Within DD-PBE0 on HSE06 geometries, N on Ga's site in wurtzite GaN (P63mc) (charge +1, spin 1/2, about C3v symmetry) is found to have a total spin population on the Ga atoms of 0.08 electrons and a total spin population on the N atoms of 0.92 electrons.